Q: What does r²SCAN give for monoclinic TlHPO₃ (P2₁/c)?
A: The enthalpy of formation is -1.6 eV atom⁻¹.

Q: What does r²SCAN give for rhombohedral Cs₄RbK₃F₈ (R3̄m)?
A: The enthalpy of formation is -2.9 eV atom⁻¹.

Task: estimate the r²SCAN result for Co2Al2Si (P-3m1).
Answer: enthalpy of formation -0.5 eV atom⁻¹

Task: estimate the r²SCAN result for Mg2ZnIn8 (P4/mmm).
Answer: enthalpy of formation 0.0 eV atom⁻¹